Q: What does RPBE//rev-vdW-DF2 give for the surface reaction Al(C₂H₅)₃F* + TiF₃* → Al(C₂H₅)₂F* + Ti(C₂H₅)F₃* on the Al-terminated γ-TiAl(110) surface (remark: may include the slab's own magnetism; a lower minimum lies just before the saddle)?
A: The activation energy E_a (reference: reactants adsorbed separately) is 0.83 eV.

Q: What does r2SCAN give for a Ga atom (neighbours O at 1.90, 1.93, 1.93 and 1.98 Å; H at 1.68 Å; nearest metal Zn at 3.03 Å; 1.68 Å from the defect) at an O vacancy holding one H (charge -1; as H on metal; the missing O was bonded to 2 In and 1 Ga; nearest metals In at 1.4 Å, In at 2.1 Å, Ga at 2.7 Å, Ga at 3.2 Å and Zn at 3.2 Å) in low-density a-InGaZnO₄ model with ρ = 5.53 g·cm⁻³ (remark: such values missed their lab check; a learned potential made the glass; it may ionize in a larger cell; metals trap two of the electrons, and in HSE06 such forms are almost never as stable as charge +1)?
A: The C_Q (e²qQ/h) of ⁷¹Ga is 12.7 MHz and the electric field gradient asymmetry parameter is 0.12.

Task: estimate the PBEsol + Boltzmann transport with a constant relaxation time result for ScSn₂ (No. 141) (r2SCAN-optimized geometry) (remark: the same calculation in r2SCAN missed its lab check on Hall coefficients for a constant mean free path; so anisotropic that a polycrystal's value can lie far from the mean).
Answer: ordinary Hall coefficient for B ∥ a and ω_cτ ≪ 1 at 295 K (R_H < 0 for electrons) -2.38 ×10⁻¹⁰ m³/C, 295 K low-field ordinary Hall coefficient (B along c, electrons negative, holes positive) -0.907 ×10⁻¹⁰ m³/C and direction-averaged initial slope dρ_H/dB of the ordinary Hall resistivity at 295 K (negative if electron-like) -1.89 ×10⁻¹⁰ m³/C

Q: What does r2SCAN give for LaBi (Fm-3m) (r2SCAN structure) (remark: without dispersion, so weakly bound layers or chains may lie too far apart; its Fermi surface is small, so slight doping could change this greatly)?
A: The v_F (Fermi-surface average) is 4.05 ×10⁵ m/s.

Task: estimate the LAK + Landauer transport result for the fluorite CoSi₂(111)/CoSi₂(111) interface (Si termination on both sides) with 8.2 × 10¹⁴ F atoms/cm² (stacking from bottom to top, close-packed rows parallel, leads aligned) (remark: the same calculation in r2SCAN missed its lab check on sharp joins of pure metals; an idealized interface; a lower structure may exist).
Answer: specific resistance 6.31 fΩ m², 1 − T̄ (T̄ = mean electron transmission probability) 83.8 % and Landauer conductance per unit area 0.1329 ×10¹⁵ S/m²

Task: estimate the r2SCAN+rVV10 result for polar orthorhombic (Pca21) HfO2 with Y on 6.25% of the cation sites, Ti on 3.12% of the cation sites and compensating vacancies on 1.56% of the O sites (stress-free, one quasi-random Hf29Y2TiO63 cell) (remark: not checked against measurements).
Answer: bulk modulus (Voigt–Reuss–Hill average) 222 GPa and polycrystalline shear modulus in the Hill approximation 109 GPa

Q: What does r2SCAN + harmonic transition-state theory give for a near-interface O vacancy at Al₂O₃ on cation-terminated In₀.₅Ga₀.₅As(001) (1.0 Å into the amorphous Al2O3 from interface 1, the upper cation-terminated (001) face of In0.5Ga0.5As against Al2O3, total charge +1, reaction: H in the O vacancy → the vacancy + H on a nearby anion) (remark: one path at one site in one model; only H's modes are counted; no tunnelling; not checked against measurements)?
A: The deuterium kinetic isotope effect (k_H/k_D) on the forward rate constant at 125 °C is 2.0, the deuterium kinetic isotope effect (k_H/k_D) on the forward rate constant at 400 °C is 1.6, the kinetic isotope effect on the reverse rate constant, k_H/k_D, at 125 °C is 3.9 and the kinetic isotope effect on the reverse rate constant, k_H/k_D, at 400 °C is 2.4.

Q: What does a collision-limit estimate on ωB97M-V//PBE0-D3(BJ) give for the gas-phase reaction GaEt3 → GaEt2 + Et (remark: not checked against measurements)?
A: The upper-limit estimate of log10(k_∞ / s⁻¹) at T = 200 °C is -12.4, the upper-limit estimate of log10(k_∞ / s⁻¹) at T = 300 °C is -6.7 and the upper-limit estimate of log10(k_∞ / s⁻¹) at T = 400 °C is -2.7.

Task: estimate the HSE06 + one-dimensional multiphonon theory result for a Re substitutional on Hf (Re_Hf) in baddeleyite-type hafnium oxide (total magnetic moment 1 μB for q = -4 and 0 μB for q = -5) (remark: an unsure charge correction; the repulsion is overstated; such values missed their lab check badly, and real capture can be far faster).
Answer: direct multiphonon electron capture cross-section at 300 K, charge state -4 9.5e-22 cm², direct multiphonon electron capture cross-section at 150 K, charge state -4 1e-23 cm², direct multiphonon electron capture cross-section at 450 K, charge state -4 7.6e-21 cm², electron capture coefficient C_n at 300 K by direct multiphonon capture, initial charge state -4 8.9e-15 cm³/s and local Arrhenius activation energy of the electron-capture cross-section σ_n at about 300 K, trap charge -4 before capture 0.15 eV

Task: estimate the ωB97M-V/SMD//B3LYP-D4 result for the intermediate formed during Si–Ge scission of SiH₂(OH)-Ge(SiH₃)₃ (SiGe model cluster) by OH⁻ in water (3 further explicit waters, etchant at 1 mol/L, direct path with no adduct; at this point: with the bond broken and a new group on the center).
Answer: IAO atomic charge at the Si centre 1.37 e and IAO charge on the leaving Ge -0.62 e

Task: estimate the DD-RSH-CAM result for a P substitutional on Zn (P_Zn) in cubic zinc selenide.
Answer: nearest-neighbour distance d_NN of P (neighbour: Se), charge +3 2.24 Å, magnitude of the P displacement from its lattice site for defect charge +3 0.01 Å, nearest-neighbour distance d_NN of P (neighbour: Se), charge +2 2.31 Å, magnitude of the P displacement from its lattice site for defect charge +2 0.07 Å, nearest-neighbour distance d_NN of P (neighbour: Se), charge +1 2.37 Å and magnitude of the P displacement from its lattice site for defect charge +1 0.19 Å

Q: What does rev-vdW-DF2 give for cyclo[SiSiSi]* on Ru(101̄5) (remark: this method missed its lab check; an adsorbate's atoms are at most weakly bonded to each other)?
A: The formation energy with SiH₄(g) and H₂(g) as reference states is -5.57 eV.

Q: What does ωB97M-V/SMD//B3LYP-D4 with no outer waters give for aqueous [Ir(NH2OH)(H2O)5]³⁺ (octahedral, singlet, ligand bound by 1 amine N, protonated at O on N; ligand, in any protonation state: hydroxylamine)?
A: The Wiberg bond index between Ir and the amine N of the ligand is 0.54, the smallest Ir–O(water) Wiberg bond index (WBI) is 0.32 and the maximum iridium–water bond order (Wiberg) is 0.40.

Q: What does r2SCAN give for an additional F atom in a-TaN (in one cell, at the most stable site, with nearby atoms Ta 2.16, Ta 2.25, Ta 2.39, N 2.44, N 2.47 Å away) (remark: a learned potential made the glass)?
A: The F vibrational frequency (frozen host, lowest of three modes) is 252 cm^-1, the F local vibrational mode (LVM) frequency (middle of three, fixed host) is 286 cm^-1 and the fluorine vibrational wavenumber in the fixed host (highest of three modes) is 416 cm^-1.

Task: estimate the ωB97M-V//ωB97X-D3(BJ) result for the gas-phase dissociative electron attachment e⁻ + Zn(allyl)2 → Zn(allyl) + allyl⁻ (remark: not checked against measurements).
Answer: thermochemical threshold at 0 K 1.87 eV

Q: What does PBE0-D3(BJ)//ωB97X-D3(BJ) give for the gas-phase dissociative ionization e⁻ + TiCl(NMe2)2 → Ti(NMe2)2 + Cl⁺ + 2 e⁻ (remark: not checked against measurements)?
A: The thermochemical threshold at 0 K is 18.03 eV.

Q: What does PBEsol (partly with r2SCAN force constants) + T-matrix and Boltzmann transport give for Mn on Al's site in α-Al2O3 (R-3c) (charge +1, 3 unpaired electrons, no free-carrier scattering, 1e20 defects/cm³, averaged over directions) (remark: the same calculation in r2SCAN missed its lab check on dopants that give free carriers; the defect's scattering is probably a little low; leaves out scattering by the defect's spin or reorientation)?
A: The κ_L at 200 K is 60.8 W/(m·K), the κ_L at 400 K is 23.6 W/(m·K) and the κ_L at 600 K is 15.3 W/(m·K).

Q: What does PBE0-D3(BJ)//ωB97X-D3(BJ) give for the gas-phase dissociative ionization e⁻ + Si(OMe)3(OEt) → Si(OMe)2(OEt)⁺ + OCH3 + 2 e⁻ (remark: not checked against measurements)?
A: The thermochemical threshold at 0 K is 11.09 eV.

Task: estimate the r2SCAN ΔSCF result for a C substitutional on O (C_O) in B1 magnesium oxide (charge +4, atom: O with 1 C at 1.47 Å and 6 Mg at 2.15 to 2.46 Å, 1.5 Å from the defect) (remark: such values missed their lab check).
Answer: O 1s XPS chemical shift relative to the defect-free host 3.75 eV, initial-state contribution to the O 1s core-level shift relative to the perfect crystal 4.03 eV and screening contribution to the O 1s binding-energy shift with respect to the pristine crystal -0.28 eV

Q: What does LDA on r2SCAN+rVV10 geometries give for a short-circuited TiN(111)/Hf₀.₅Zr₀.₅O₂(001)/TiN(111) capacitor with a polar Pca2_1 film and Ti-terminated electrodes (8 cation planes thick, ordered alloy, rock-salt TiN strained to fit the film, abrupt single-domain model, polarization counted from cubic fluorite, with 1/2 O added for each outermost cation at its top interface, at the bottom electrode) (remark: the same calculation in r2SCAN+rVV10 missed its lab check; includes any change in the interface's bonding)?
A: The n-type SBH difference between polarization states (away from minus toward the electrode) is 0.28 eV.

Task: estimate the r2SCAN+rVV10 result for the zinc-blende phase of AlN in which hafnium substitutes for 4.17% of the cations and carbon for 4.17% of the anions (zero stress, one Al₄₆Hf₂C₂N₄₆ special quasirandom structure (SQS)) (remark: not checked against measurements).
Answer: relative energy with respect to the wurtzite phase 58.4 meV per formula unit

Task: estimate the r2SCAN+rVV10//rev-vdW-DF2 result for an adlayer of (CH3)3CN on Mo(111) (1.55 nm² cell) (remark: not checked against measurements).
Answer: integral formation energy per adsorbate at 4.5 nm⁻² coverage, vs. CH₄(g), NH₃(g) and H₂(g) 2.37 eV

Q: What does r2SCAN+rVV10 give for La,Y-codoped m-Hf₀.₅Zr₀.₅O₂ (P21/c), 6.25% La and 6.25% Y per cation site, compensating V_O on 3.12% of O sites (zero stress, one Hf₁₄Zr₁₄La₂Y₂O₆₂ special quasirandom structure (SQS)) (remark: not checked against measurements)?
A: The total energy relative to the ferroelectric orthorhombic phase (Pca21) is -7.8 meV per formula unit.

Task: estimate the PBEsol on HSE06 geometries result for a N substitutional on O (N_O) in anatase (titanium dioxide) (charge +2, spin 1/2, about Cs symmetry, nucleus: O with 3 Ti at 1.90 to 1.98 Å, 2.69 Å from the atom with the most spin, mean of 2 alike) (remark: this charge is never the stable one).
Answer: ¹⁷O isotropic hyperfine coupling constant -4.10 MHz, axial component of the ¹⁷O hyperfine tensor, (A∥ − A_iso)/2 -3.07 MHz, ¹⁷O NQCC -0.66 MHz and spin-up minus spin-down electron count in the atom's Voronoi cell 0.020 electrons